| compound | space group | experimental value | method | energy of formation [eV per atom] |
|---|---|---|---|---|
| MgCuGa2 | P42/mnm | - | r2SCAN | -0.03 |
| Ag2MgTe2 | Fdd2 | - | r2SCAN+rVV10 | -0.38 |
| Ba7Sn4Sb3O21 | R-3m | - | r2SCAN+rVV10 | -2.42 |
| AlSb | P63mc | AlSb (cubic, F-43m): formation enthalpy -50.2 kJ/mol (298 K) | r2SCAN+rVV10 | -0.23 |
| Be2PN3 | Pnma | - | r2SCAN | -1.15 |
| B6O7N5H11 | P-1 | - | HSE06+D3 | -1.29 |
| BiSc2O2 | I4/mmm | - | r2SCAN | -2.78 |
| Ag2In2TeS3 | C2 | - | r2SCAN+rVV10 | -0.48 |
| TlZn3O4 | I-42m | - | r2SCAN | -1.29 |
| V2MnFe6Al3 | Immm | - | r2SCAN | -0.17 |
| BPH4 | Pmmn | - | r2SCAN+rVV10 | -0.17 |
| MoOS | R3m | - | r2SCAN+rVV10 | -1.44 |
| alpha-Ga2O3 | R-3c | Ga2O3 (C2/m): formation enthalpy -1089 kJ/mol (298.15 K) | r2SCAN | -2.07 |
| MgAl2Te4 | R-3m | - | r2SCAN+rVV10 | -0.66 |
| LiAlSi2As4 | I-4 | - | r2SCAN | -0.36 |
| Dy2InGe2 | P4/mbm | - | r2SCAN | -0.81 |
| BaSr2Ge3O9 | P-1 | - | r2SCAN | -2.53 |
| Cr6AlSi2B6 | Cmmm | - | r2SCAN | -0.35 |
| YAg6Zn6 | Immm | - | r2SCAN | -0.17 |
| Lu2Si2O7 | P-31m | - | r2SCAN0 | -3.38 |
| ThB12 | Fm-3m | - | r2SCAN | -0.26 |
| CdO2 | Pnnm | - | r2SCAN | -0.65 |
| TlLa2NbMo2O12 | P4/nbm | - | r2SCAN | -2.73 |
| LiFe3Te4 | P-43m | - | r2SCAN | -0.20 |